1. Mg4RhPd2Ag intermetallic in R-3m: r²SCAN nearest neighbours (Mg–Rh) 2.65 Å, nearest neighbours (Mg–Pd) 2.70 Å, nearest neighbours (Mg–Ag) 2.78 Å
2. VCo4Zn3 intermetallic in I4/mmm: r²SCAN nearest neighbours (Co–Zn) 2.46 Å, nearest neighbours (V–Co) 2.46 Å
3. RhPb2 intermetallic in I4/mcm: r²SCAN nearest neighbours (Rh–Pb) 2.91 Å
4. ordered Mg1.5Zn0.5Pd3 in P21/m: r²SCAN nearest neighbours (Pd–Zn) 2.54 Å, nearest neighbours (Mg–Pd) 2.59 Å, nearest neighbours (Pd–Pd) 2.72 Å
5. lanthanum ytterbium sulfide (LaYbS3) in Pnma: r²SCAN nearest neighbours (Yb–S) 2.65 Å, nearest neighbours (La–S) 2.89 Å
6. SrCaAgBi intermetallic in F-43m: r²SCAN+rVV10 nearest neighbours (Ca–Ag) 3.37 Å, nearest neighbours (Sr–Ag) 3.37 Å, nearest neighbours (Sr–Bi) 3.37 Å
7. sodium niobium sulfide (Na2NbS3) in P-1: r²SCAN nearest neighbours (Nb–S) 2.41 Å, nearest neighbours (Na–S) 2.74 Å
8. C10H14CuN4O12 in P-1: r²SCAN+rVV10 nearest neighbours (Cu–N) 1.93 Å
9. CeS3 in P21/m: r²SCAN+rVV10 nearest neighbours (S–S) 2.05 Å, nearest neighbours (Ce–S) 2.78 Å
10. sodium strontium europium fluoride (Na2SrEuF8) in I-4m2: r²SCAN nearest neighbours (Eu–F) 2.26 Å, nearest neighbours (Na–F) 2.43 Å, nearest neighbours (Sr–F) 2.46 Å
11. ordered Sn0.25Ge0.5Si0.25 in I-42d: r²SCAN nearest neighbours (Ge–Si) 2.41 Å, nearest neighbours (Sn–Ge) 2.64 Å
12. silver cobalt titanium sulfide (Ag2CoTi2S6) in C2/m: r²SCAN nearest neighbours (Co–S) 2.28 Å, nearest neighbours (Ag–S) 2.37 Å, nearest neighbours (Ti–S) 2.38 Å
13. potassium protactinium telluride (K5Pa3Te8) in R-3m: r²SCAN+rVV10 nearest neighbours (Pa–Te) 3.12 Å, nearest neighbours (K–Te) 3.33 Å
14. titanium iridium boride (Ti2Ir6B) in P4/mmm: r²SCAN nearest neighbours (Ir–B) 2.00 Å, nearest neighbours (Ti–Ir) 2.70 Å
15. Zr3Ag2Zn in P4/mmm: r²SCAN nearest neighbours (Zr–Zn) 2.88 Å, nearest neighbours (Zr–Ag) 2.95 Å
16. francium lithium indium antimonide (Fr2LiInSb2) in Ibam: r²SCAN+rVV10 nearest neighbours (In–Sb) 2.91 Å, nearest neighbours (Li–Sb) 3.01 Å, nearest neighbours (Fr–Sb) 3.86 Å
17. rubidium silver rhodium chloride (RbAgRhCl6) in P312: r²SCAN+rVV10 nearest neighbours (Rh–Cl) 2.34 Å, nearest neighbours (Ag–Cl) 2.61 Å, nearest neighbours (Rb–Cl) 3.22 Å
18. CmBrCl2 in Pm: r²SCAN+rVV10 nearest neighbours (Cm–Cl) 2.85 Å, nearest neighbours (Cm–Br) 2.98 Å
19. CrRh5Al4 intermetallic in P4/mmm: r²SCAN nearest neighbours (Rh–Al) 2.53 Å, nearest neighbours (Cr–Rh) 2.69 Å
20. thallium strontium cerium selenide (Tl3Sr2CeSe6) in C2/m: r²SCAN+rVV10 nearest neighbours (Ce–Se) 2.85 Å, nearest neighbours (Sr–Se) 3.08 Å, nearest neighbours (Tl–Se) 3.17 Å
21. scandium nickel boride (ScNi3B2) in Imma: r²SCAN nearest neighbours (Ni–B) 2.05 Å, nearest neighbours (Sc–B) 2.60 Å
22. Ni2RhPt intermetallic in P4/mmm: r²SCAN nearest neighbours (Ni–Pt) 2.60 Å, nearest neighbours (Ni–Rh) 2.60 Å
23. LiCe2HO3 in Immm: r²SCAN nearest neighbours (Li–H) 1.75 Å, nearest neighbours (Li–O) 1.87 Å, nearest neighbours (Ce–O) 2.37 Å
24. C14H14N4O2 in P21/c: r²SCAN+rVV10 nearest neighbours (H–N) 1.03 Å, nearest neighbours (C–H) 1.08 Å, nearest neighbours (C–O) 1.24 Å, nearest neighbours (C–N) 1.34 Å, nearest neighbours (C–C) 1.39 Å